DFT results

bare, unpassivated NiSi(010) (space group No. 62, Pnma setting, b shortest), surface Ni atom (bonded to H and 4 Si, and to Si of the adsorbate; 0.2 Å above the adsorbate-free surface's top heavy atom) beside intact adsorbed SiH3, adsorbed at a surface density of 0.89 × 10¹⁴ per cm² by r2SCAN ΔSCF on r2SCAN+rVV10 geometries (remark: its lab check passed, but had no case like this; the thin slab distorts; the surface is metastable, as it has a lower form; at best metastable, as a reacted form is lower) → Ni 2p3/2 binding energy shift relative to the substrate peak -0.53 eV, initial-state component of the Ni 2p3/2 binding energy shift with respect to the substrate line -0.51 eV, ΔBE_final(Ni 2p3/2) vs. substrate peak -0.02 eV